Simulation summary

crystal; symmetry; functional; volume [Å³/atom]
trigonal InGa3N3As; P3m1, #156; PET-OMAD-S (machine-learned potential); 14.8
tetragonal AgCuZn2; I-4m2, #119; LDA; 13.4